Task: estimate the PBE result for In2GaAlO6 [Cm] (-1.2% uniaxial strain along [100]).
Answer: unit-cell edge length a 12.18 Å, b lattice parameter 3.171 Å, c 6.484 Å, ρ 5.829 g cm⁻³, mean nearest-neighbor separation 1.957 Å and minimum first-shell coordination distance d_min of In 2.007 Å